| Compound | Space group | Case | Functional | Computed band gap [eV] |
|---|---|---|---|---|
| LaYAl2O6 | I-42m | at 16 GPa | PBEsol | 3.62 |
| B6N5P | #146 | - | HSE06@PBE | 4.81 |
| KLaO6Zr2 | #121 | - | HSE06 | 5.45 |
| Br2F2Sn | #65 | +1.2% isotropic strain within the (010) plane | HSE06 | 2.62 |